Computed values

Crystal & Space group & System & Method & Remark & Result \\
\hline
SiP & - & sheet & HSEsol & - & theoretical minimum direct band gap 2.987 eV \\
MnSnNi$_{6}$ & P4/mmm, #123 & superlattice with a 1 + 1 repeat & WC & doubtful: it includes the strain energy of another functional's geometry & formation energy per atom -0.11 eV/atom \\
TaNbN$_{2}$ & Pmma, #51 & superlattice with a 1 + 1 repeat & DFT (r2SCAN) & - & D(E) averaged from about 0.4 eV below to about 0.4 eV above E$_{F}$ 0.175 states/eV per atom \\
ZrVTe$_{4}$ & P$\bar{3}$m1, #164 & superlattice with a 2 + 2 repeat & r2SCAN+D3(BJ) & - & theoretical electronic band gap 0.00 eV \\